Simulation summary

[r2SCAN+U] Li₃Mg₁₂FeO₁₆ in Im3̄m: calculated band gap = 0.7 eV
[hybrid DFT (HSE06)] Th₂N₂Te in I4/mmm: calculated band gap = 2.4 eV